First-principles data

Crystal; Space group; Theory; Result
LaScNb2O8; C2; MACE-MPA-0+D3(BJ) (machine-learned potential); lowest optical phonon at the zone centre (negative if imaginary) 115.9 cm⁻¹
Ta2NbMoC4; C2/m; MACE-MPA-0 (machine-learned potential); "shear modulus (Hill average) 187.1 GPa; Young's modulus (Hill average) 477.4 GPa; Poisson's ratio (Hill average) 0.276; longitudinal speed of sound in a polycrystal 7.360 km/s; transverse speed of sound in a polycrystal 4.096 km/s; elastic Debye temperature 608.0 K"